According to transition-state theory on rev-vdW-DF2//r2SCAN+rVV10, triethylaluminium adsorbed on a full inhibitor layer of aniline (bound by aniline → C6H6N* + ½ H2; 2.0 per nm²) on bare W(110) surface (1.48 nm² surface unit cell) (remark: not checked against measurements; the inhibitors move aside, over an unknown barrier; with estimated vibrations) has a molecular desorption activation energy from the local Arrhenius slope at 250 °C of 1.83 eV, a common logarithm of k_des in s⁻¹ for the molecularly adsorbed species leaving intact at 150 °C of -1.4, a common logarithm of k_des in s⁻¹ for the molecularly adsorbed species leaving intact at 250 °C of 2.8 and a common logarithm of k_des in s⁻¹ for the molecularly adsorbed species leaving intact at 350 °C of 5.6.
At the transition-state theory on optB88-vdW//r2SCAN+rVV10 level, MoCl5 adsorbed on a full inhibitor layer of (tert-butyl)(dimethylamino)dimethylsilane (bound by SiMe2(tBu)(NMe2) + H* → SiC6H15* + C2H7N; 2.1 per nm²), less one molecule per cell, on non-crystalline SiO₂ with 4.1 surface OH groups per square nanometer (1.45 nm² surface unit cell) (remark: not checked against measurements; one patch of a glass that a learned potential made; the slab has a lower form; with estimated vibrations) shows a molecular desorption activation energy from the local Arrhenius slope at 400 °C of 0.93 eV, a common logarithm of k_des in s⁻¹ for the molecularly adsorbed species leaving intact at 250 °C of 8.8, a common logarithm of k_des in s⁻¹ for the molecularly adsorbed species leaving intact at 400 °C of 10.9 and a common logarithm of k_des in s⁻¹ for the molecularly adsorbed species leaving intact at 550 °C of 12.1.
At the transition-state theory on ωB97M-V//r2SCAN+rVV10 level, HfCl4 adsorbed on F-terminated amorphous Al₂O₃ (7.2 F nm⁻²) (1.11 nm² surface unit cell) (remark: not checked against measurements; includes a rearrangement of the surface; one patch of a glass that a learned potential made; the slab has a lower form) shows a molecular desorption activation energy from the local Arrhenius slope at 250 °C of 1.63 eV, a common logarithm of k_des in s⁻¹ for the molecularly adsorbed species leaving intact at 150 °C of -1.5, a common logarithm of k_des in s⁻¹ for the molecularly adsorbed species leaving intact at 250 °C of 2.2, a common logarithm of k_des in s⁻¹ for the molecularly adsorbed species leaving intact at 350 °C of 4.7 and a common logarithm of k_des in s⁻¹ for the molecularly adsorbed species leaving intact at 450 °C of 6.5.
At the transition-state theory on r2SCAN+rVV10 level, (cyclopentadienyl)tris(dimethylamido)hafnium adsorbed on a full inhibitor layer of butanal (bound by butanal → C4H8O*; 0.9 per nm²) on amorphous Si3N4 with 4.3 NH2 and 4.3 NH per nm² (1.16 nm² cell) (remark: not checked against measurements; one patch of a glass that a learned potential made; the slab has a lower form; with estimated vibrations) shows a molecular desorption activation energy from the local Arrhenius slope at 250 °C of 1.07 eV, a log10(ν_des / s⁻¹) for desorption of the intact molecule at 250 °C of 19.1, a common logarithm of k_des in s⁻¹ for the molecularly adsorbed species leaving intact at 150 °C of 6.4, a common logarithm of k_des in s⁻¹ for the molecularly adsorbed species leaving intact at 250 °C of 8.8 and a common logarithm of k_des in s⁻¹ for the molecularly adsorbed species leaving intact at 350 °C of 10.5.
According to transition-state theory on r2SCAN+rVV10, tricarbonyl(trimethylenemethane)ruthenium adsorbed on a full inhibitor layer of pyridine (bound by pyridine → pyridine*; 2.5 per nm²), less one molecule per cell, on bare Ru(0001) surface (1.57 nm² surface unit cell) (remark: not checked against measurements; with estimated vibrations) has a molecular desorption activation energy from the local Arrhenius slope at 250 °C of 3.14 eV, a log10(ν_des / s⁻¹) for desorption of the intact molecule at 250 °C of 18.2, a common logarithm of k_des in s⁻¹ for the molecularly adsorbed species leaving intact at 150 °C of -19.2, a common logarithm of k_des in s⁻¹ for the molecularly adsorbed species leaving intact at 250 °C of -12.0 and a common logarithm of k_des in s⁻¹ for the molecularly adsorbed species leaving intact at 350 °C of -7.2.
According to transition-state theory on optB88-vdW//r2SCAN+rVV10, HfI4 adsorbed on a full inhibitor layer of bis(dimethylamino)dimethylsilane (bound by SiMe2(NMe2)2 + H* → SiC4H12N* + C2H7N; 1.7 per nm²), less one molecule per cell, on non-crystalline HfO₂ with 6.7 surface OH groups per square nanometer (1.19 nm² surface unit cell) (remark: not checked against measurements; one patch of a glass that a learned potential made; with estimated vibrations) has a molecular desorption activation energy from the local Arrhenius slope at 250 °C of 1.31 eV, a common logarithm of k_des in s⁻¹ for the molecularly adsorbed species leaving intact at 150 °C of 3.6, a common logarithm of k_des in s⁻¹ for the molecularly adsorbed species leaving intact at 250 °C of 6.6 and a common logarithm of k_des in s⁻¹ for the molecularly adsorbed species leaving intact at 350 °C of 8.6.
According to transition-state theory on optB88-vdW//r2SCAN+rVV10, MoCl5 adsorbed on a full inhibitor layer of pyrrole (bound by pyrrole → C4H4N* + ½ H2; 4.6 per nm²) on bare Mo(110) (1.54 nm² cell) (remark: not checked against measurements; each molecule is taken to wait as the bound ion; the adsorbed precursor is ionized, so this holds only at about one per cell; with estimated vibrations) has a molecular desorption activation energy from the local Arrhenius slope at 400 °C of 1.94 eV, a common logarithm of k_des in s⁻¹ for the molecularly adsorbed species leaving intact at 250 °C of -1.9, a common logarithm of k_des in s⁻¹ for the molecularly adsorbed species leaving intact at 400 °C of 2.3 and a common logarithm of k_des in s⁻¹ for the molecularly adsorbed species leaving intact at 550 °C of 4.9.
According to transition-state theory on optB88-vdW//r2SCAN+rVV10, HfCl4 adsorbed on a full inhibitor layer of pyridine (bound by pyridine → C5H4N* + ½ H2; 4.5 per nm²), less one molecule per cell, on bare TiN(100) slab (1.78 nm² surface unit cell) (remark: not checked against measurements; with estimated vibrations) has a molecular desorption activation energy from the local Arrhenius slope at 250 °C of 0.92 eV, a common logarithm of k_des in s⁻¹ for the molecularly adsorbed species leaving intact at 150 °C of 7.0, a common logarithm of k_des in s⁻¹ for the molecularly adsorbed species leaving intact at 250 °C of 9.1 and a common logarithm of k_des in s⁻¹ for the molecularly adsorbed species leaving intact at 350 °C of 10.6.